Computed values

ordered CaSe$_{0.8}$Te$_{0.2}$ [I4/m, tetragonal], neutral Ca vacancy (V$_{\mathrm{Ca}}$) (next to 4 Se and 2 Te), 30 atoms per supercell | r²SCAN | avg. 1NN radial relaxation around the defect (+ outward, − inward): 0.034 Å | greatest distance moved by any host atom: 0.210 Å
Cs$_{2}$TeO$_{2}$F$_{4}$ [C2/m, monoclinic], neutral Cs vacancy (V$_{\mathrm{Cs}}$), 36 atoms per supercell | r²SCAN | avg. 1NN radial relaxation around the defect (+ outward, − inward): 0.053 Å | greatest distance moved by any host atom: 0.252 Å
Ge8SSe2Te5 [Pm], neutral Te-on-Se antisite (3-fold site), 32-atom cell | HSE06 | avg. 1NN radial relaxation around the defect (+ outward, − inward): 0.099 Å | greatest distance moved by any host atom: 0.105 Å
Fe2CoSnN [P4/mmm], neutral Co vacancy, 30-atom cell | r²SCAN | avg. 1NN radial relaxation around the defect (+ outward, − inward): 0.130 Å | greatest distance moved by any host atom: 0.130 Å
Zr5N5O2 [C2/m], neutral O vacancy, 36-atom cell | r²SCAN | avg. 1NN radial relaxation around the defect (+ outward, − inward): 0.006 Å | greatest distance moved by any host atom: 0.130 Å
ordered GaP$_{0.375}$As$_{0.625}$ [R3m, rhombohedral], neutral P on the Ga site (P$_{\mathrm{Ga}}$) (site 5 of 8), 48 atoms per supercell | r²SCAN | avg. 1NN radial relaxation around the defect (+ outward, − inward): 0.055 Å | greatest distance moved by any host atom: 0.094 Å
AgSnSb [F$\bar{4}$3m, cubic], neutral Sb vacancy (V$_{\mathrm{Sb}}$), 24 atoms per supercell | r²SCAN | avg. 1NN radial relaxation around the defect (+ outward, − inward): 0.018 Å | greatest distance moved by any host atom: 0.106 Å
CuZnF$_{5}$ [C2/c, monoclinic], neutral Zn vacancy (V$_{\mathrm{Zn}}$), 28 atoms per supercell | r²SCAN (remark: not the ground state) | avg. 1NN radial relaxation around the defect (+ outward, − inward): 0.100 Å | greatest distance moved by any host atom: 0.310 Å
FeCoPd2 [I4/mmm], neutral Pd vacancy, 32-atom cell | r²SCAN | avg. 1NN radial relaxation around the defect (+ outward, − inward): -0.055 Å | greatest distance moved by any host atom: 0.079 Å
ordered Ta$_{0.875}$Nb$_{0.125}$C [P2/m, monoclinic], neutral C vacancy (V$_{\mathrm{C}}$) (site 3 of 4), 32 atoms per supercell | r²SCAN | avg. 1NN radial relaxation around the defect (+ outward, − inward): 0.042 Å | greatest distance moved by any host atom: 0.045 Å
PaP2 [P4/nmm], neutral Pa vacancy, 24-atom cell | r²SCAN | avg. 1NN radial relaxation around the defect (+ outward, − inward): -0.100 Å | greatest distance moved by any host atom: 0.300 Å
W$_{2}$MoCo$_{3}$ [Pmm2, orthorhombic], neutral Co vacancy (V$_{\mathrm{Co}}$) (next to 6 Co, 1 Mo and 5 W), 36 atoms per supercell | r²SCAN | avg. 1NN radial relaxation around the defect (+ outward, − inward): -0.029 Å | greatest distance moved by any host atom: 0.108 Å
LaB2C [R-3m], neutral B-on-C antisite, 48-atom cell | r²SCAN | avg. 1NN radial relaxation around the defect (+ outward, − inward): 0.100 Å | greatest distance moved by any host atom: 0.100 Å
Cu$_{2}$PtC$_{6}$N$_{8}$H$_{6}$ [P$\bar{3}$m1, trigonal], neutral H vacancy (V$_{\mathrm{H}}$), 69 atoms per supercell | r2SCAN+D3(BJ) | avg. 1NN radial relaxation around the defect (+ outward, − inward): -0.050 Å | greatest distance moved by any host atom: 0.921 Å
In4Ga4As3Sb5 [Pmm2], neutral As vacancy (site 2 of 3), 32-atom cell | r²SCAN | avg. 1NN radial relaxation around the defect (+ outward, − inward): -0.245 Å | greatest distance moved by any host atom: 0.574 Å
MgCd2Zn5O8 [Pm], neutral Cd vacancy (site 1 of 2), 32-atom cell | r²SCAN | avg. 1NN radial relaxation around the defect (+ outward, − inward): 0.069 Å | greatest distance moved by any host atom: 0.123 Å
RbAgBr$_{3}$ [I4/m, tetragonal], neutral Rb vacancy (V$_{\mathrm{Rb}}$), 30 atoms per supercell | PBEsol | avg. 1NN radial relaxation around the defect (+ outward, − inward): 0.044 Å | greatest distance moved by any host atom: 0.145 Å
ordered Na$_{0.8}$Li$_{0.2}$I [R$\bar{3}$m, rhombohedral], neutral I vacancy (V$_{\mathrm{I}}$) (site 1 of 3), 30 atoms per supercell | HSE06 | avg. 1NN radial relaxation around the defect (+ outward, − inward): -0.100 Å | greatest distance moved by any host atom: 0.100 Å
RuCu$_{3}$S$_{4}$ [I$\bar{4}$2m, tetragonal], neutral Cu on the Ru site (Cu$_{\mathrm{Ru}}$), 32 atoms per supercell | r²SCAN | avg. 1NN radial relaxation around the defect (+ outward, − inward): 0.013 Å | greatest distance moved by any host atom: 0.074 Å
TiPd7 [Fm-3m], neutral Ti-on-Pd antisite (next to 10 Pd and 2 Ti), 32-atom cell | r²SCAN | avg. 1NN radial relaxation around the defect (+ outward, − inward): -0.013 Å | greatest distance moved by any host atom: 0.183 Å
Fr$_{2}$PtH$_{4}$ [I4/mmm, tetragonal], neutral Fr vacancy (V$_{\mathrm{Fr}}$), 28 atoms per supercell | r²SCAN | avg. 1NN radial relaxation around the defect (+ outward, − inward): 0.126 Å | greatest distance moved by any host atom: 0.315 Å
ScTaRuIr [F$\bar{4}$3m, cubic], neutral Sc vacancy (V$_{\mathrm{Sc}}$), 32 atoms per supercell | r²SCAN | avg. 1NN radial relaxation around the defect (+ outward, − inward): -0.031 Å | greatest distance moved by any host atom: 0.085 Å
Ti$_{3}$Mo$_{2}$Si$_{3}$ [Amm2, orthorhombic], neutral Si vacancy (V$_{\mathrm{Si}}$) (site 3 of 4), 32 atoms per supercell | r²SCAN | avg. 1NN radial relaxation around the defect (+ outward, − inward): -0.008 Å | greatest distance moved by any host atom: 0.282 Å
Ba$_{2}$Pd$_{4}$AuSb$_{3}$ [P$\bar{4}$m2, tetragonal], neutral Pd vacancy (V$_{\mathrm{Pd}}$) (site 2 of 3), 30 atoms per supercell | PBEsol | avg. 1NN radial relaxation around the defect (+ outward, − inward): 0.001 Å | greatest distance moved by any host atom: 0.150 Å
ZrPtGa [P6$_{3}$/mmc, hexagonal], neutral Pt vacancy (V$_{\mathrm{Pt}}$), 36 atoms per supercell | r²SCAN | avg. 1NN radial relaxation around the defect (+ outward, − inward): -0.001 Å | greatest distance moved by any host atom: 0.271 Å
ordered Mg$_{0.5}$Zn$_{0.5}$O [C222, orthorhombic], neutral O vacancy (V$_{\mathrm{O}}$) (site 1 of 2), 24 atoms per supercell | HSE06 | avg. 1NN radial relaxation around the defect (+ outward, − inward): -0.070 Å | greatest distance moved by any host atom: 0.227 Å
Hf$_{2}$Zr$_{4}$CN$_{5}$ [Pmmm, orthorhombic], neutral Zr vacancy (V$_{\mathrm{Zr}}$) (site 1 of 3), 48 atoms per supercell | r²SCAN | avg. 1NN radial relaxation around the defect (+ outward, − inward): 0.080 Å | greatest distance moved by any host atom: 0.097 Å
In7GaSe6S2 [P1], neutral Ga-on-In antisite (site 6 of 7), 32-atom cell | r2SCAN+D3(BJ) | avg. 1NN radial relaxation around the defect (+ outward, − inward): -0.155 Å | greatest distance moved by any host atom: 0.164 Å
CuB2SnO6 [P-1], neutral vacant O site (site 2 of 3), 30-atom simulation cell | r²SCAN | avg. 1NN radial relaxation around the defect (+ outward, − inward): 0.452 Å | greatest distance moved by any host atom: 0.463 Å
TiTa$_{2}$VC$_{3}$ [R3m, rhombohedral], neutral vanadium on the Ta site (site 2 of 2), 28 atoms per supercell | r²SCAN | avg. 1NN radial relaxation around the defect (+ outward, − inward): -0.042 Å | greatest distance moved by any host atom: 0.049 Å
LaRhCuZn [R3m, rhombohedral], neutral Rh on the La site (Rh$_{\mathrm{La}}$), 32 atoms per supercell | r²SCAN | avg. 1NN radial relaxation around the defect (+ outward, − inward): -0.093 Å | greatest distance moved by any host atom: 1.261 Å
MgLa$_{2}$YCo [P4/mmm, tetragonal], neutral Y vacancy (V$_{\mathrm{Y}}$), 30 atoms per supercell | r²SCAN | avg. 1NN radial relaxation around the defect (+ outward, − inward): 0.044 Å | greatest distance moved by any host atom: 0.333 Å